Simulation summary

| crystal | space group | case | theory | remark | average electron effective mass [m_0] |
|---|---|---|---|---|---|
| half-Heusler RhHfAs | - | - | DFT (LDA) | doubtful: the gap is so narrow that the bands may be inverted | 0.11 |
| Bi3SbO2S4 | No. 8 | - | WC | - | 0.25 |
| ordered Ga0.6Al0.4As0.8Sb0.2 | No. 8 | - | DFT (LDA) | - | 0.04 |
| AgNCS | P21/m | - | DFT (LDA) | - | 0.55 |
| ZnTe | No. 166 | two-dimensional crystal, 1 layer | rSCAN | - | 0.11 |
| Sn2HfS4Se2 | No. 12 | - | HSE06+D3(BJ) | - | 0.77 |
| In2CaTe2S2 | No. 5 | - | GAM | - | 0.49 |
| CoAsO4 | No. 12 | - | TASK | - | 1.21 |